wurtzite zinc oxide, Si incorporated on the Zn sublattice paired with a Zn vacancy defect, charge +1, spin 1/2, about C1 symmetry, nucleus: Zn with 4 O at 1.97 to 1.98 Å, 3.56 Å from the atom with the most spin by r2SCAN on HSE06 geometries (remark: the sign means little, as η is near 1) → quadrupole coupling eQVzz/h of ⁶⁷Zn -0.91 MHz
InGaZnO4 in P2/m, N on O's site next to a vacancy of O, Ga and Zn ordered in rows, charge 0, spin 1/2, on the O site with 2 Ga and 2 Zn at a mean 1.99 Å and the O site with 2 Ga and 2 Zn at a mean 2.03 Å, about C1 symmetry, nucleus: Zn with 4 O at 1.96 to 2.17 Å, 3.32 Å from the atom with the most spin by PBEsol on HSE06 geometries (remark: this charge is never the stable one) → quadrupole coupling eQVzz/h of ⁶⁷Zn 35.4 MHz, net spin on the atom (in its Voronoi cell) 0.118 electrons